DFT results

HSE06 on r2SCAN+rVV10 geometries predicts that t-Hf₀.₅Zr₀.₅O₂ (space group P42/nmc) with 6.25% Sc on cation sites, 1.56% compensating V_O and 3.12% uncompensated V_O, each per O site (σ = 0, single SQS configuration, Hf₁₅Zr₁₅Sc₂O₆₁) (remark: not checked against measurements) has a calculated band gap (counting any defect levels) of 1.78 eV.

r²SCAN predicts that BeO (wurtzite), Zn content 8.33% of cation sites (cell and ions relaxed to zero stress, one Be₄₄Zn₄O₄₈ SQS cell, single ferroelectric domain) (remark: not checked against measurements) has a piezoelectric constant d33 of 1.0 pm/V, a piezoelectric constant d31 of -0.6 pm/V, a piezoelectric constant d15 of -0.5 pm/V and a piezoelectric constant d33,f of a clamped film (along c) of 0.79 pm/V.